* TiRuGe (P4/nmm): PET-MAD-S 1.6 (machine-learned potential) frequency of the lowest Γ-point optical mode (negative values denote imaginary frequencies) 145.9 cm⁻¹
* CeNi₂SiGe (I4mm, no. 107): PET-OMat-S (machine-learned potential) frequency of the lowest Γ-point optical mode (negative values denote imaginary frequencies) 70.82 cm⁻¹
* SnGeSb2Te5 (Cm): PET-OMAD-S (machine-learned potential) frequency of the lowest Γ-point optical mode (negative values denote imaginary frequencies) -65.94 cm⁻¹
* boron monophosphide (BP) (P6₃/mmc, no. 194), free-standing 2D crystal, 2-layer: rev-vdW-DF2 frequency of the lowest Γ-point optical mode (negative values denote imaginary frequencies) 36.30 cm⁻¹
* InGaSe2 (R3m): PET-OMat-S+D3(BJ) (machine-learned potential) frequency of the lowest Γ-point optical mode (negative values denote imaginary frequencies) 41.57 cm⁻¹
* scandium orthoaluminate (ScAlO₃) (R3c, no. 161): SevenNet-0 (machine-learned potential) frequency of the lowest Γ-point optical mode (negative values denote imaginary frequencies) 227.4 cm⁻¹
* Ti₂WGe₆ (C222, no. 21): PET-MAD-S 1.6 (machine-learned potential) frequency of the lowest Γ-point optical mode (negative values denote imaginary frequencies) 111.9 cm⁻¹
* ordered Hf₀.₅Zr₀.₅N (P6̄m2, no. 187): PBE frequency of the lowest Γ-point optical mode (negative values denote imaginary frequencies) 149.0 cm⁻¹
* In5P2AsSb2 (Cm): PET-OMat-S (machine-learned potential) frequency of the lowest Γ-point optical mode (negative values denote imaginary frequencies) 39.37 cm⁻¹
* PbSiCS (R3m, no. 160): PBE+D3(BJ) frequency of the lowest Γ-point optical mode (negative values denote imaginary frequencies) 82.06 cm⁻¹
* NiCuAl (I4mm, no. 107): PBEsol frequency of the lowest Γ-point optical mode (negative values denote imaginary frequencies) 208.8 cm⁻¹
* Ta₂Nb₄C₃ (C2/m, no. 12): PET-OMAD-S (machine-learned potential) frequency of the lowest Γ-point optical mode (negative values denote imaginary frequencies) 110.6 cm⁻¹